formula, space group, system, functional, remark, result
CoAl as a non-crystalline solid, -, "melt-quenched, begun with parallel moments", GGA-PBEsol, a learned potential made the glass, typical nearest-neighbour Al–Al separation 2.61 Å; typical nearest-neighbour distance from Al to Co 2.36 Å; typical nearest-neighbour Co–Co separation 2.41 Å
"slab model of the tetragonal Hf0.5Zr0.5O2 (101) surface (P42/nmc, free-standing, 5 cation layers)", -, "indexed on a 3.6 × 3.6 × 5.2 Å cell, Hf and Zr in alternate planes, 1×2 cell, bare", r2SCAN+rVV10, not checked against measurements, average Bader charge per cation in cation layer 1 from the higher-E_vac surface 2.66 e; average Bader charge per cation in cation layer 2 from the higher-E_vac surface 2.68 e; average Bader charge per cation in cation layer 3 from the higher-E_vac surface 2.68 e; average Bader charge per cation in cation layer 4 from the higher-E_vac surface 2.68 e; average Bader charge per cation in cation layer 5 from the higher-E_vac surface 2.65 e
indium phosphide (InP), -, "indium vacancy, in its lowest form at each charge", DD-r2SCAN, -, "lowest diagonal component of the elastic dipole tensor in its principal axes, for charge state -2 and a Fermi level at the valence band edge (positive if it swells the crystal) -9.9 eV; middle eigenvalue of the elastic dipole tensor, charge state -2, EF at the valence band maximum (positive for lattice expansion) -5.7 eV; largest principal value of the elastic dipole tensor in charge state -2 with the Fermi level at the VBM (positive for lattice expansion) -5.7 eV"
"MeOH adsorbed on fluorinated rutile SnO2(110), with 4.7 terminal F and 4.7 bridging F per nm²", -, "coverage 0.78 per nm², intact", r2SCAN+rVV10, -, minimum O-Sn distance between adsorbate O and surface Sn 2.25 Å; d_min(H···F) for O-H···F hydrogen bonds donated by the adsorbate 1.75 Å; largest change in C–O bond distance upon adsorption 0.029 Å; largest change in O–H bond distance upon adsorption 0.022 Å; largest change in C–H bond distance upon adsorption -0.007 Å
a 4-atom Ta cluster on bare monoclinic HfO2(-111), -, "lowest form found, unreacted with the surface", HSE06+D3(BJ)//r2SCAN+rVV10, the same calculation in r2SCAN+rVV10 missed its lab check, Eb/n relative to isolated gas-phase atoms (positive = bound) 5.61 eV
Cl_O in a-InGaZnO4, -, "charge -1, as a chloride ion, with two electrons trapped near it, with Cl bonded to Zn at 2.23 Å, Zn at 2.49 Å, Zn at 2.50 Å", r²SCAN, a learned potential made the glass; in a larger cell the conduction band may take its electrons, harmonic frequency of the defect's highest localized mode with the host clamped 268 cm⁻¹; net atomic charge of that Cl from Bader analysis -0.63 e
Ru at the Σ5 (310)[001] symmetric tilt grain boundary in fcc Cu, -, "substituting for Cu, 4.95 solute atoms per nm²", r²SCAN, the functionals differ on the solute's moment, "m_Ru, magnetic moment of the Ru solute 0.99 μ_B"
pristine (100) surface of TiN, -, "reaction Zr(NMe2)4 → C8H23N4Zr* + H* (by C-H scission, with the H going to the surface's N; Zr(NMe2)4 = tetrakis(dimethylamido)zirconium), 1.16 nm² cell", optB88-vdW//r2SCAN+rVV10, not checked against measurements, energy of the adsorbed products relative to the separated reactants -1.72 eV
4H-SiC, -, "defect pair of silicon-site scandium and an interstitial hydrogen atom, 4H polytype, charge -2, Cs symmetry, local vibrational mode: the 2nd highest of 3", r²SCAN, -, harmonic frequency shift on replacing the defect's hydrogen with deuterium -328.9 cm⁻¹; harmonic isotopic frequency ratio ω_H/ωD (D substituted for the H atom of the defect) 1.328
MoSi2, I4/mmm, Sn on Si's site, r²SCAN, -, q_Bader(Sn) 0.24 e; local magnetic moment on Sn 0.0 μ_B; V_rel 9.5 Å^3; nearest Sn–Mo separation 2.66 Å; nearest Sn–Si separation 2.68 Å
gaseous TaCl3(OEt), -, name: trichloro(ethoxo)tantalum, B2GP-PLYP-D3(BJ)//ωB97X-D3(BJ), not checked against measurements, vertical ionization potential 6.98 eV; adiabatic IE 6.18 eV; vertical EA 0.66 eV; adiabatic electron affinity (EA_a) 1.46 eV; VDE (anion) 2.24 eV
OH-terminated wurtzite ZnO(0001) with a bridging hydroxyl density of 5.6 nm⁻², -, "reaction Hf(NMe2)4 → Hf(NMe2)3* + NMe2* (with further changes of bonds; Hf(NMe2)4 = tetrakis(dimethylamido)hafnium), 1.08 nm² cell", optB88-vdW//r2SCAN+rVV10, not checked against measurements; other bonds change too; the polar slab has an unscreened field, "reaction energy with the products still adsorbed and the surface annealed, referenced to the separated reactants -3.96 eV"
diamond cubic Si, Fd-3m, "Co on Si's site, charge +1, no free-carrier scattering, 1e20 defects/cm³, 300 K, relaxation-time approximation", r2SCAN + T-matrix and Boltzmann transport, this method missed its lab check on dopants that give free carriers, phonon frequency at 50% thermal conductivity accumulation 1.7 THz; phonon mean free path (MFP) at which cumulative κ reaches 50% of the total 1300 nm
amorphous ternary oxide containing indium and gallium in a mole ratio of 3 to 1, -, "O atom (bonded to 3 Ga; 3.00 Å from the defect) at an O vacancy holding one H (charge +1; as H on metal; the missing O was bonded to 1 In and 2 Ga; nearest metals Ga at 1.7 Å, In at 2.2 Å, Ga at 2.4 Å, Ga at 2.7 Å and Ga at 3.5 Å)", HSE06 on r2SCAN geometries, such values missed their lab check; a learned potential made the glass, NQCC C_Q for ¹⁷O 7.33 MHz
near-interface oxygen vacancy in a-Al2O3/a-In3GaZn2O8, -, "2.0 Å into the amorphous Al2O3 from interface 1, at a site bonded to 2 Al + 1 In", TASK, one site in one model; a metastable level in HSE06; includes a wider rearrangement of the stack; not converged with the cell's size; the same calculation in HSE06 missed its lab check, (+1/0) charge transition level above the VBM of amorphous In3GaZn2O8 1.53 eV
tetragonal P42/nmc Hf0.5Zr0.5O2 with La substituting 6.25% of the cation sites and charge-compensating vacancies on 1.56% of the O sites, -, "clamped to the polar phase's (001) plane at -3% biaxial strain, in its own lowest orientation, one quasi-random Hf15Zr15La2O63 cell", r2SCAN+rVV10, "the tetragonal cell is distorted, and is tetragonal only on average", average AIM (Bader) charge of La 2.14 e; average AIM (Bader) charge of Hf 2.72 e; average AIM (Bader) charge of Zr 2.69 e; average AIM (Bader) charge of O -1.35 e
amorphous In-Ga-Zn oxide (In:Ga:Zn = 1:4:1), -, "H atom (nearest O at 0.995 and 2.49 Å; its O has Zn at 1.89 Å (which has 4 O), Ga at 2.03 Å (5 O), Ga at 2.29 Å (5 O)) at interstitial H (charge 0; as a hydroxyl; nearest metals Ga at 2.1 Å, Ga at 2.4 Å, Zn at 2.4 Å, Ga at 2.6 Å and Ga at 3.3 Å)", HSE06 on r2SCAN geometries, not checked against measurements; a learned potential made the glass; it may ionize in a larger cell; this form is never the stable one in HSE06, isotropic hyperfine coupling a_iso(¹H) -13.6 MHz; ¹H HFCC (smallest-magnitude principal component) 37.0 MHz; A_mid(¹H) (hyperfine principal value of intermediate magnitude) -38.8 MHz; largest-magnitude principal value of the ¹H hyperfine tensor -39.1 MHz
the gas-phase reaction TiCp(NMe2)3 → TiCp(NMe2)2 + NMe2, -, -, ωB97M-V//PBE0-D3(BJ), "not checked against measurements; unsure, as CCSD(T) disagrees", bond dissociation enthalpy at 298 K 254.2 kJ/mol; Gibbs free energy change of the reaction at 298 K and 1 bar 194 kJ/mol; Gibbs free energy change of the reaction at 500 K and 1 bar 153 kJ/mol; Gibbs free energy change of the reaction at 700 K and 1 bar 114 kJ/mol
gas-phase dissociative ionization e⁻ + BMeBr2 → BMeBr + Br⁺ + 2 e⁻, -, -, PBE0-D3(BJ)//ωB97X-D3(BJ), not checked against measurements, reaction threshold energy from thermochemistry at 0 K 16.10 eV
aluminum nitride (AlN), -, "nitrogen-vacancy-assisted migration of nitrogen-site carbon, path: the lowest for long-range travel within one plane, charge +2", HSE, not checked against measurements, activation energy for migration 3.37 eV
amorphous In-Ga-Zn-O (In:Ga:Zn = 1:3:6), -, "Zn atom (bonded to 4 O at 1.94 to 2.11 Å), defect-free, quenched sample 4", HSE06 on r2SCAN geometries, such values missed their lab check; a learned potential made the glass, electric quadrupole interaction constant C_Q(⁶⁷Zn) 22.4 MHz
short-circuited Pt(001)/PbZr0.5Ti0.5O3(001)/Pt(001) capacitor with a tetragonal P4mm film, -, "17 cation planes thick, ending in (Zr,Ti)O2, ordered alloy, fcc Pt strained to fit the film, abrupt single-domain model", r2SCAN+rVV10, not checked against measurements, out-of-plane electric field in the film (negative when opposite to the polarization) -1.2 MV/cm
HexSH adsorbed on α-cristobalite SiO2(101) with 4.9 single silanols per nm², -, "coverage 0.61 per nm², intact", r2SCAN+rVV10, -, "O-H(surf)···S hydrogen bond length (shortest, H···S) 2.22 Å; largest change in S–C bond distance upon adsorption 0.010 Å"
Ir, Fm-3m, "Al on Ir's site at the 1/2⟨110⟩ 60° dislocation, Burgers vector 1/2⟨110⟩, line along ⟨110⟩, glide plane (111), one defect per 8.1 Å of line", GGA-PBEsol, -, nearest-neighbor distance of Al in the bulk 2.68 Å; Löwdin charge of Al in the bulk -0.53 e